Formula	Space group	Case	Method	Remark	Density of states within about 0.2 eV of the Fermi energy [states/eV per atom]
CoPdAs	F-43m	on the lattice of RuPdAs	DFT-HSE06	doubtful: the cells may be in different spin or electronic states, so their differences needn't come from the stated change	0.425
LaRh2Zn3	P6/mmm	under uniaxial strain of -1% in the [1-100] direction	vdW-DF3-opt1	-	0.505